NiAu$_2$Sn$_4$ (space group #12) was studied in PBEsol (remark: without LO-TO splitting), where its highest-frequency Γ mode without LO–TO splitting equals 205 1/cm. Within SevenNet-l3i5 (machine-learned potential), Cs$_4$PtO$_4$ (space group #87) (remark: without LO-TO splitting) is found to have a highest-frequency Γ mode without LO–TO splitting of 576 1/cm. Zr$_2$FeSi$_2$ (space group #12) was studied in PBEsol (remark: without LO-TO splitting), where its highest-frequency Γ mode without LO–TO splitting equals 453 1/cm. K$_2$CdSiTe$_4$ (space group #121) was studied in PET-OMAD-S (machine-learned potential) (remark: without LO-TO splitting), where its highest-frequency Γ mode without LO–TO splitting equals 334 1/cm. Within PBEsol, TiNb$_4$C$_4$ (space group #87) (remark: without LO-TO splitting) is found to have a highest-frequency Γ mode without LO–TO splitting of 725 1/cm. Mg2In7 (space group P-31m) was studied in PBEsol (remark: without LO-TO splitting), where its highest-frequency Γ mode without LO–TO splitting equals 193 1/cm. SrMgAg$_5$ (space group #119) was studied in MACE-MPA-0 (machine-learned potential) (remark: without LO-TO splitting), where its highest-frequency Γ mode without LO–TO splitting equals 231 1/cm. Sr$_4$CaO$_5$ (space group #87) was studied in MACE-MPA-0+D3(BJ) (machine-learned potential) (remark: without LO-TO splitting), where its highest-frequency Γ mode without LO–TO splitting equals 367 1/cm. Within PET-OMat-S (machine-learned potential), HfNb$_2$P (space group #63) (remark: without LO-TO splitting) is found to have a highest-frequency Γ mode without LO–TO splitting of 385 1/cm. CaZnGe (space group #189) was studied in SevenNet-l3i5 (machine-learned potential) (remark: without LO-TO splitting), where its highest-frequency Γ mode without LO–TO splitting equals 199 1/cm. MgIrP (space group #14) was studied in PET-MAD-S 1.6 (machine-learned potential) (remark: without LO-TO splitting), where its highest-frequency Γ mode without LO–TO splitting equals 456 1/cm. Within PET-OMat-S (machine-learned potential), Hf$_3$TaMn$_4$ (space group #123) (remark: without LO-TO splitting) is found to have a highest-frequency Γ mode without LO–TO splitting of 242 1/cm. Zr$_2$V$_3$Pt (space group #194) was studied in MACE-MPA-0 (machine-learned potential) (remark: without LO-TO splitting), where its highest-frequency Γ mode without LO–TO splitting equals 207 1/cm. NaLiO2 (space group P63/mmc) was studied in SevenNet-0 (machine-learned potential) (remark: without LO-TO splitting), where its highest-frequency Γ mode without LO–TO splitting equals 764 1/cm. Within PET-OMat-S (machine-learned potential), Rh2ZnB (space group Cmcm) (remark: without LO-TO splitting) is found to have a highest-frequency Γ mode without LO–TO splitting of 585 1/cm. La$_3$IrPt$_2$ (space group #12) was studied in PBEsol (remark: without LO-TO splitting), where its highest-frequency Γ mode without LO–TO splitting equals 156 1/cm.